HSE06 gives the As_Ge defect in rutile GeO2 [No. 136] (charge 0, spin 1/2, about D2h symmetry, nucleus: As with 6 O at 1.93 to 1.96 Å, part of the defect and with the most spin) (remark: this charge is never the stable one; the isotropic part lacks core polarization; in a test radical the isotropic part was over 25% off the all-electron value) a principal ⁷⁵As hyperfine value (smallest in size) of 8233 MHz, a principal ⁷⁵As hyperfine value (middle in size) of 8240 MHz and a principal ⁷⁵As hyperfine value (largest in size) of 8247 MHz.
G0W0@ωB97X-D3(BJ)//ωB97X-D3(BJ) predicts that gaseous SbOF3 (name: trifluorooxoantimony) (remark: not checked against measurements) has a binding energy of occupied level 2 (counted from the highest, with levels of like energy grouped) of 14.5 eV, a binding energy of occupied level 3 (counted from the highest, with levels of like energy grouped) of 16.4 eV, a binding energy of occupied level 4 (counted from the highest, with levels of like energy grouped) of 16.9 eV, a binding energy of occupied level 5 (counted from the highest, with levels of like energy grouped) of 17.5 eV, a binding energy of occupied level 6 (counted from the highest, with levels of like energy grouped) of 18.2 eV and a binding energy of occupied level 7 (counted from the highest, with levels of like energy grouped) of 21.2 eV.
G0W0@ωB97X-D3(BJ)//ωB97X-D3(BJ) gives gaseous GeCl2(OMe) (name: dichloro(methoxo)germanium) (remark: not checked against measurements) a binding energy of occupied level 7 (counted from the highest, with levels of like energy grouped) of 12.3 eV, a binding energy of occupied level 8 (counted from the highest, with levels of like energy grouped) of 12.4 eV, a binding energy of occupied level 9 (counted from the highest, with levels of like energy grouped) of 12.6 eV, a binding energy of occupied level 10 (counted from the highest, with levels of like energy grouped) of 12.8 eV, a binding energy of occupied level 11 (counted from the highest, with levels of like energy grouped) of 13.1 eV and a binding energy of occupied level 12 (counted from the highest, with levels of like energy grouped) of 13.5 eV.
r²SCAN ΔSCF on r²SCAN+rVV10 geometries gives a surface Si atom (bonded to 3 Si, and to O of the adsorbate; level with the adsorbate-free surface's top heavy atom) beside reacted CF3COOH (turned into C2H2F3O2 (with H from the slab, on Si)) on fully H-covered Si(111) (one terminal H per top Si) (coverage 0.87 per nm²) (remark: other products may be lower) a core-level Si 2p3/2 binding energy (from the vacuum level of the adsorbate-free surface, calibrated to one measured line) of 104.88 eV, a core-level Si 2p3/2 binding-energy shift (relative to the substrate's own line) of 0.88 eV, an initial-state part of the Si 2p3/2 shift (relative to the substrate's own line) of 0.55 eV and a final-state (screening) part of the Si 2p3/2 shift (relative to the substrate's own line) of 0.33 eV.
LAK on r²SCAN geometries predicts that an In atom (bonded to 5 O; 3.84 Å from the defect) at interstitial H (charge -1; as H on metal; nearest metals Ga at 1.5 Å, Ga at 2.4 Å, Ga at 2.8 Å, Ga at 3.1 Å and Ga at 3.3 Å) in amorphous 2:3:1 indium-gallium-zinc oxide (remark: such values missed their lab check, which had only other elements; a learned potential made the glass; usually not the lowest form at this charge; includes a lasting rearrangement of the glass) has a quadrupole coupling C_Q of ¹¹⁵In of 232 MHz.
rev-vdW-DF2 predicts that the band of the bend of OH bonded to Si (mixed with the Si-O stretch of OH bonded to Si; the higher in wavenumber of 2 such; one mode per cell) at the reacting site before the step O-HfCl3* + NH3 → O-HfCl2(NH2)* + HCl (earlier: HfCl4 binds at O-H and loses Cl as HCl) on (101) surface of α-cristobalite SiO2 with 4.9 Q³ silanols/nm² (1.6 nm² cell) (remark: not checked against measurements) has an infrared intensity (per cell, field normal to the surface) of 63 km/mol.
ωB97M-V/C-PCM//B3LYP-D4 predicts that HF2⁻ attack on a TaO(OH)2-OTaO(OH)2 cluster representing Ta2O5 with Ta–O bond rupture in aqueous medium (3 further explicit waters, etchant at 1 mol/L, a path on which the metal first binds the new group) (remark: this method missed its lab check; includes the metal's uptake of water; the metal may hold too few waters; forms with a further bridge, which can be much lower, were left out) has a Gibbs energy of the third intermediate relative to the separated reactants (with the bond whole and a new group other than water on the metal, 25 °C) of -216.1 kJ/mol, a Gibbs energy of the fourth transition state relative to the separated reactants (2 H transfers, 25 °C) of -155.0 kJ/mol, a Gibbs energy of the fourth intermediate relative to the separated reactants (with the bond whole and a new group other than water on the metal, 25 °C) of -188.4 kJ/mol, a Gibbs energy of the fifth transition state relative to the separated reactants (Ta-O breaks, 25 °C) of -135.0 kJ/mol and a Gibbs energy of the product complex relative to the separated reactants (25 °C) of -191.7 kJ/mol.
TASK on r²SCAN+rVV10 geometries predicts that (111)-oriented polar orthorhombic HfO2 (space group Pca2_1) between short-circuited (0001)-oriented ruthenium electrodes (6 cation planes thick, hcp Ru strained to fit the film, abrupt single-domain model, polarization counted from cubic fluorite, with 1/2 O added and 1/2 H added for each outermost cation at its top interface, at the top electrode) (remark: the same calculation in r2SCAN+rVV10 missed its lab check; includes any change in the interface's bonding) has a change in the electron barrier on polarization switching (pointing away from the electrode minus toward it) of 0.18 eV.
r²SCAN+rVV10 gives a single ruthenium adatom on Ta(110) whose surface layer is a quarter Ge (remark: the clean slab's structure differs between functionals; the added element's arrangement is assumed) a distance to the nearest Ge atom (at its lowest site) of 2.43 Å, a height above the clean surface's outermost atom (at its lowest site) of 1.20 Å, a Bader charge (at its lowest site) of -0.95 e and a magnitude of its Hirshfeld spin moment (at its lowest site) of 0.00 μB.
r²SCAN predicts that a Zn atom (bonded to 4 O; 2.97 Å from the defect) at interstitial H (charge +1; as a hydroxyl; nearest metals Zn at 2.4 Å, Ga at 2.4 Å, Zn at 2.6 Å, In at 2.7 Å and Ga at 2.8 Å) in amorphous 1:1:4 indium-gallium-zinc oxide (remark: not checked against measurements; a learned potential made the glass; includes a lasting rearrangement of the glass; without the cell's charged background, about 0.2 eV higher per unit of positive charge; with the core hole its sign may differ) has an initial-state Zn 1s binding-energy shift (relative to its element's mean in the defect-free film) of 0.05 eV and an initial-state Zn 1s binding-energy shift (relative to the same atom without the defect) of 0.20 eV.
RPBE + harmonic transition-state theory on rescaled r²SCAN geometries and vibrations predicts that He migration by the interstitial mechanism in IrO2 [P42/mnm] (in the slowest direction, within the (001) plane) (remark: not checked against measurements; rough, as the barrier is comparable to kT) has a log10 of the diffusivity in m²/s (100 °C) of -27.2, a log10 of the diffusivity in m²/s (400 °C) of -18.0, a log10 of the diffusivity in m²/s (800 °C) of -13.8, an activation energy of diffusion (Arrhenius slope at 400 °C) of 1.51 eV and a log10 of the diffusion prefactor D0 in m²/s (400 °C) of -6.7.
HSE06 predicts that N_O-P_Si in zircon-type HfSiO4 (in its lowest form at each charge) (remark: not checked against measurements) has a relaxation volume (charge +1, Fermi level at the valence band top) of 0.4 Å³ and a relaxation volume (charge +1, Fermi level at the conduction band bottom) of 4.4 Å³.
PBEsol on HSE06 geometries predicts that La_Hf-v_O in HfZrO4 [No. 7] (polar orthorhombic phase, Hf and Zr in alternate (001) planes, charge 0, spin 1/2, on the O site with 2 Hf and 1 Zr at a mean 2.11 Å, about C1 symmetry, nucleus: Zr with 7 O at 2.04 to 2.27 Å, 3.53 Å from the atom with the most spin) (remark: the isotropic part is numerically unsure by about 3 MHz; the isotropic part lacks core polarization) has an isotropic ⁹¹Zr hyperfine coupling a of -15.8 MHz.
r²SCAN on r²SCAN+rVV10 geometries predicts that a surface W atom (bonded to 10 W, and to P of the adsorbate; 0.1 Å above the adsorbate-free surface's top heavy atom) beside intact adsorbed PH3 on adsorbate-free W(110) (coverage 0.88 per nm²) (remark: at best metastable, as a reacted form is lower) has a Bader charge of W (ground state) of 0.09 e and a Bader charge of W (with the core hole, counting its charge) of -0.53 e.
r²SCAN gives zinc atom replacing iridium at the Σ3 [1-10](112) symmetric tilt grain boundary in IrAl of CsCl type (substituting on the most compressed Ir site, one solute atom per 0.88 nm²) (remark: not checked against measurements) a segregation energy from a substitutional site in bulk IrAl (negative if bound) of -0.06 eV.
rev-vdW-DF2 on r²SCAN+rVV10 geometries predicts that the reaction Si-N + H2 → Si-H + H-N of one molecule with one Si-N bond in amorphous-phase Si4O5N2 (lowest found in a search over such bonds) (remark: the same calculation in r2SCAN+rVV10 missed its lab check on reaction energies; a learned potential made the glass) has a reaction energy (from the free gas and the empty glass, negative if favourable) of -1.06 eV.
r²SCAN ΔSCF on r²SCAN+rVV10 geometries gives an N atom (in C7H11HfN; bonded to 2 C and Hf; accepting 2 H bonds from O) of the adsorbed product of the step O-H* + O-Hf(C5H5)(NMe2)2* → (O)2Hf(C5H5)(NMe2)* + HNMe2 (earlier: HfCp(NMe2)3 binds at O-H and loses NMe2 as HNMe2) on (0001)-oriented hexagonal La2O3 with a hydroxylated surface carrying 10.0 OH sites per nm² (coverage 0.83 per nm²) (remark: not checked against measurements; one of several forms of this termination; the surface is metastable, as it has a lower form; the product may have lower forms; a little less sure, as it converged slowly) a core-level N 1s binding-energy shift (relative to N bonded to 2 C and Hf in gaseous HfCp(NMe2)3, a mean over 3 such atoms) of -0.93 eV and a final-state (screening) part of the N 1s shift (relative to N bonded to 2 C and Hf in gaseous HfCp(NMe2)3, a mean over 3 such atoms) of -0.79 eV.
ωB97M-V/SMD//B3LYP-D4 gives the oxidation of the Al–P bond in the AlP cluster model Al(OH)2(H2O)-PH2 by H2O2 in aqueous solution (3 further explicit waters, etchant at 1 mol/L, multistep oxidation) (remark: this method missed its lab check; includes the metal's uptake of water; the metal may hold too few waters) an electronic energy of the reactant complex relative to the separated reactants of -73.7 kJ/mol, an electronic energy of the first transition state relative to the separated reactants (H transfer) of -11.0 kJ/mol, an electronic energy of the first intermediate relative to the separated reactants (with the bond whole and no new group other than water on the metal) of -78.2 kJ/mol, an electronic energy of the second transition state relative to the separated reactants (Al-O forms) of -72.3 kJ/mol, an electronic energy of the second intermediate relative to the separated reactants (with the bond whole and a new group other than water on the metal) of -90.8 kJ/mol and an electronic energy of the third transition state relative to the separated reactants (2 H transfers) of -64.0 kJ/mol.
rev-vdW-DF2//r²SCAN+rVV10 gives the ligand transfer F* + SiH4 → H* + SiH3F, which hands H to a top Zn atom (originally bonded to 4 F and 1 O) on fluorinated wurtzite ZnO (10-10) surface with an F coverage of 11.9 nm⁻² (1.34 nm² cell) (remark: r2SCAN+rVV10 missed its lab check on barriers; the surface is metastable, as it has a lower form) an activation barrier (from the adsorbed state) of 0.66 eV, a transition-state energy (relative to the separated reactants) of 0.43 eV, a reverse barrier (from the adsorbed products) of 0.76 eV and an overall barrier (largest rise from any state to a later one, desorption included) of 0.66 eV.
rev-vdW-DF2 predicts that the band of the up-and-down vibration of H bonded to three Ru (one mode per cell) at the reacting site before the step C5H5* + H* → CpH (earlier: CpH dissociates at a bond to H) on bare Ru(0001) (1.0 nm² cell) (remark: not checked against measurements) has an infrared intensity (per cell, field normal to the surface) of 0.0 km/mol.
rev-vdW-DF2 gives a SnS2-supported HfSSe layer (Se-Hf-S upward) in AbC CaB registry (sites lettered from the bottom, anions in capitals, strained to a common lattice) (remark: not checked against measurements) an electrostatic potential step (vacuum above minus below) of -56.6 mV.
TASK predicts that Se substituted for the threefold-coordinated N of a dangling bond backed by three Ga, near the interface of Si3N4 with the polar faces of Al0.25Ga0.75N (1.0 Å into the Al0.25Ga0.75N from interface 2, the N face, (000-1), of Al0.25Ga0.75N against Si3N4) (remark: one site in one model; shallow levels aren't counted) has a stable charge with the Fermi level at the VBM of Al0.25Ga0.75N of 2 e and a stable charge with the Fermi level at the CBM of Al0.25Ga0.75N of 0.00 e.
r²SCAN predicts that an O atom (bonded to 1 In and 2 Zn; to 2 In and 2 Zn without the defect; 1.78 Å from the defect) at an O vacancy holding two H (charge +2; as one H on metal and a hydroxyl; the missing O was bonded to 2 In and 1 Zn; nearest metals Zn at 1.9 Å, In at 2.0 Å, In at 2.0 Å, In at 3.2 Å and Zn at 3.9 Å) in a-InZnO (In:Zn = 1:2) (remark: such values missed their lab check; a learned potential made the glass) has a quadrupole coupling C_Q of ¹⁷O of 4.54 MHz and a field-gradient asymmetry η of 0.61.
r²SCAN+rVV10 predicts that a surface O atom (bonded to 2 Ga, and to W of the adsorbate; 0.2 Å below the adsorbate-free surface's top heavy atom) beside reacted WF6 (split into F5W (on Ga and O) and F (on Ga)) on adsorbate-free β-Ga2O3(010) (coverage 0.73 per nm²) (remark: the surface is metastable, as it has a lower form; other products may be lower) has a shortest bond length O-Ga of 1.89 Å, a longest bond length O-Ga of 1.90 Å and a bond length O-W (to the adsorbate) of 1.97 Å.
PBEsol on rescaled r²SCAN geometries gives a freestanding (110) thin film (t = 3.1 nm) of cubic ScAl [No. 221] (13 atomic layers) (remark: not checked against measurements) an excess energy over the bulk crystal (0 K) of 0.110 eV/atom and an excess energy per nominal surface area (0 K) of 1.45 J/m².
HSE06 on r²SCAN+rVV10 geometries predicts that antipolar orthorhombic (Pbca) ZrO2 with Ga on 6.25% of the cation sites and compensating vacancies on 1.56% of the O sites (clamped to the polar phase's (111) plane at +2% biaxial strain, in its own lowest orientation, one quasi-random Zr30Ga2O63 cell) (remark: not checked against measurements) has an energy relative to the polar Pca21 film of 21.2 meV per formula unit.
harmonic transition-state theory on RPBE//rev-vdW-DF2 gives the reaction H2O* + O* → 2 OH* on Si-terminated NbSi2(10-12) precovered with 13.7 O per nm² (1.53 nm² cell) (remark: the surface itself rearranges; the layer rearranges into a lower form than its reference; the layer rearranges into a higher form than its reference, and a lower one may exist; the layer has a lower arrangement that the search missed; may include a further rebuilding of the surface; the barrier may be too low, as DFT didn't follow the whole path) a log10 of the forward rate constant in s⁻¹ (200 °C, per site at unit coverages) of 13.0, a log10 of the forward rate constant in s⁻¹ (300 °C, per site at unit coverages) of 13.0 and a log10 of the forward rate constant in s⁻¹ (400 °C, per site at unit coverages) of 12.9.
PBE0-D3(BJ) on r²SCAN+rVV10 geometries gives the reaction Ta-O + CH3OH → Ta-OCH3 + H-O of one molecule with one Ta-O bond in amorphous-phase Ta2O5 (at one 2.11 Å bond picked as typical, with the attacked Ta bonded to 6 O, and the leaving O to 3 Ta at angles of 104° and 127° to the bond) (remark: the same calculation in r2SCAN+rVV10 missed its lab check on reaction energies; a learned potential made the glass; other bonds change too; the search is unsure in glasses with a metal; the attacked bond doesn't fully break; includes a lasting rearrangement of the glass) a reaction energy (from the free gas and the empty glass, negative if favourable) of 1.66 eV.
ωB97X-D3(BJ) predicts that gaseous Pt(OH)(hfac)⁺ (doublet, cation of: (hexafluoroacetylacetonato)(hydroxo)platinum) has a Hirshfeld charge on the Pt atom of 0.77 e, a Hirshfeld charge on the hydroxo ligand of 0.05 e, a Hirshfeld charge on the hexafluoroacetylacetonato ligand of 0.18 e, a Hirshfeld spin population on the Pt atom of 0.49, a Hirshfeld spin population on the hydroxo ligand of 0.43 and a Hirshfeld spin population on the hexafluoroacetylacetonato ligand of 0.08.
r²SCAN+rVV10//rev-vdW-DF2 gives CH3CH2OH on C6H6-precovered Mo(110) (1.7 C6H6/nm²) (1.75 nm² cell) (remark: the same calculation in rev-vdW-DF2 missed its lab check on clean surfaces) an adsorption energy (negative if bound) of -0.87 eV.
PBEsol predicts that a (100) superlattice of anatase TiO2 and SnO2 (2 and 2 cation planes in turn, stress-free, space group Pmna, the ideal anatase cell's axes, single domain at 0 K and fixed strain) (remark: the same calculation in r2SCAN+rVV10 missed its lab check) has a mean static permittivity of 35.7, a static permittivity normal to the layers of 18.9, a static permittivity along a of 18.9, a static permittivity along b of 70.4 and a static permittivity along c of 17.7.
r²SCAN on r²SCAN+rVV10 geometries predicts that one N2 molecule in amorphous-phase Zr2Al2O7 (at one cell's lowest site, centred 2.51 Å from the nearest atom of the undisturbed glass, closest contact N to Al 2.16 Å) (remark: not checked against measurements; a learned potential made the glass; for the intact gas, which may also react with the glass) has a solution energy (from the free gas, negative if bound) of 1.25 eV.